* LaScPt2Ge2 (P-3m1): r2SCAN shear modulus 56 GPa, elastic modulus 146 GPa